First-principles data

crystal & space group & system & theory & result \\
\hline
CdSnGeZnO4 & Pm & +4.5% shear strain between [010] and [001] & MS-PBEl & E$_{strained}$ − E$_{unstrained}$ 2.036 meV atom⁻¹; σ$_{shear}$ 0.790 GPa \\
MgZn$_3$S$_3$Se & Amm2 & (001)-plane biaxial strain: -3%, cell clamped out of plane & PET-OMAD-S (machine-learned potential) & E$_{strained}$ − E$_{unstrained}$ 17.97 meV atom⁻¹; average in-plane stress (tensile positive) -4.923 GPa \\